Task: estimate the SevenNet-0 (machine-learned potential) result for NiAlCo [P3m1].
Answer: ΔE_f -0.18 eV per atom

Task: estimate the DFT (PBE) result for Li2CuTeS3I [Cm].
Answer: ΔE_f -0.58 eV per atom